BeGaAlO₄ (space group Pnma) | r2SCAN | net magnetic moment μ 0.00 μB per atom
Ni₄SiP₆S (space group R3) | r2SCAN | net magnetic moment μ 0.00 μB per atom
Ba₄Bi₂Cd₂O₁₀(O₂) (space group P1) | r²SCAN+rVV10 | net magnetic moment μ 0.00 μB per atom
Pb₅MnTi₄O₁₅ (space group P4) | r2SCAN (remark: the magnetic order is undecided) | net magnetic moment μ 0.12 μB per atom
YTa2O5N (space group Pc) | HSEsol | net magnetic moment μ 0.00 μB per atom
Ge₃Sb₄ (space group R3̄m) | rev-vdW-DF2 | net magnetic moment μ 0.00 μB per atom
Cu2ZnTiSe4 (space group P-42m) | r2SCAN | net magnetic moment μ 0.00 μB per atom
Li₂Si₁₃C₁₃ (space group P3m1) | PBEsol | net magnetic moment μ 0.00 μB per atom
Hf3Ti2GeO12 (space group I41/a) | r2SCAN | net magnetic moment μ 0.00 μB per atom
Heusler Fe₂TiSn (space group Fm3̄m) | r²SCAN+rVV10 | net magnetic moment μ 0.00 μB per atom
TiNbGe₄ (space group F222) | r2SCAN | net magnetic moment μ 0.00 μB per atom
Fe₄CoPd (space group P3m1) | r2SCAN | net magnetic moment μ 2.33 μB per atom